Calculated properties

[GW (G0W0@HSE06)] Bi2PdO4 in P4/ncc: calculated energy gap = 1.80 eV
[r²SCAN+rVV10] C6H6N2O in P21/c: energy separation between the two highest valence bands = 0.00 eV
[r²SCAN+U shifted to the HSE06 gap] MgNi2O4 in Cm: calculated absorption onset relative to the band gap = 0.38 eV, E_onset (direct absorption, α = 10/μm) = 2.00 eV, direct absorption coefficient at 589 nm = 13 per μm, maximum theoretical PV efficiency for a 0.5-micrometer-thick absorber (direct absorption only) = 20.6 %
[r²SCAN+rVV10] C14H14AgN5O3 in P2/c: effective mass of holes at 3° to the a-axis = 2.8 m_e
[DFT-r2SCAN] Sc2O2Se in I4/mmm: valence-band hole effective mass within the ab plane = 0.37 m_e, c-axis hole effective mass = 6.0 m_e
[DFT-r2SCAN] K3Cd4F12 in Im-3: electron occupation of the 3p subshell per potassium atom = 6.0, centre of gravity of the occupied K 3p states with respect to the Fermi energy = -10.29 eV, electron occupation of the 4d subshell per cadmium atom = 9.9, centre of gravity of the occupied Cd 4d states with respect to the Fermi energy = -5.27 eV, electron occupation of the 2p subshell per fluorine atom = 5.8, centre of gravity of the occupied F 2p states with respect to the Fermi energy = -1.86 eV
[DFT-r2SCAN] MgPtCuAu in Pmmm: electric field gradient Vzz at Mg = 0.93 ×10²¹ V/m², EFG asymmetry (Mg) = 0.36, absolute value of the nuclear quadrupole coupling constant of magnesium = 4.47 MHz, Mg NQR frequency ν_NQR (highest line) = 1.31 MHz, electric field gradient Vzz at Cu = 2.48 ×10²¹ V/m², EFG asymmetry (Cu) = 0.85
[DFT-r2SCAN] LaZnSi in P63/mmc (remark: metallic, and in good metals electrons carry most of the heat): κel at 300 K from the Wiedemann–Franz relation = 13 W/(m·K), Pugh's ratio B/G = 1.31, longitudinal speed of sound = 5.37 km/s, S-wave velocity VS = 3.30 km/s, average sound velocity = 3.64 km/s, θD = 384 K, κ_min = 0.83 W/(m·K)